Simulation summary

Task: estimate the PBEsol+D3 result for tetragonal ZnMgO₂ [P4/mmm].
Answer: mixing enthalpy with respect to Fm3̄m MgO and Fm3̄m ZnO -6.799 meV atom⁻¹

Task: estimate the HSE06 result for Mg3ZnO4 [Pm-3m] (remark: doubtful: it includes the strain energy of another functional's geometry).
Answer: mixing enthalpy with respect to Fm3̄m MgO and Fm3̄m ZnO -2.396 meV atom⁻¹

Q: What does PW91 give for cubic Zn₃MgO₄ [Pm3̄m]?
A: The mixing enthalpy with respect to Fm3̄m MgO and Fm3̄m ZnO is -5.648 meV atom⁻¹.